{"compound": "clean Mo(110)", "system": "surface Mo atom (bonded to H and 10 Mo; level with the adsorbate-free surface's top heavy atom) beside reacted W(NtBu)2(NMe2)2 (split into C10H24N3W (on Mo) and C2H6N (on Mo)), adsorption density 0.65 nm⁻²", "method": "r2SCAN+rVV10", "remark": "other products may be lower", "bond length Mo-H [Å]": 2.14, "shortest bond length Mo-Mo [Å]": 2.66, "longest bond length Mo-Mo [Å]": 3.16}